Simulation summary

Formula	Symmetry	Case	Theory	Remark	Result
one Sb adatom on free-standing monolayer 1H-MoS2 with three vacant S columns around one ring	-	-	r2SCAN+rVV10	not checked against measurements; leaving the opening costs more	barrier to pass through the sheet from where it lands 1.52 eV
reaction [B(OH)3] + H4SiO4 ⇌ [B(H3SiO4)(OH)2] + H2O in aqueous solution	-	ligand, in any protonation state: silicate	PBE0-D3(BJ)/SMD//B3LYP-D4 with 12 explicit outer waters	not checked against measurements, and ωB97M-V/SMD's mean absolute error on binding constants is 1.8 log units	log10 of the equilibrium constant at 25 °C 0.0
Si	Fd-3m	(111) cleavage with H occupying interstitial sites on the fracture plane, 1.95 H atoms/nm² (1 per 4 primitive surface cells), charge-neutral supercell, cleaved between atomic layers 2.36 Å apart	DFT (r2SCAN)	may be of another magnetic state; on a k-mesh that may miss the band edges	calculated band gap (at a rigid opening of 2.2 Å) 0.31 eV
an intermediate of the gas-phase addition MoO2Cl2 + NH3 → Mo(NH2O)(OH)Cl2	-	singlet, whose only reacting bonds are the old H-N and the new N-O	PW6B95-D3(BJ)//ωB97X-D3(BJ)	not checked against measurements	enthalpy at 298 K relative to the separated reactants 254.1 kJ/mol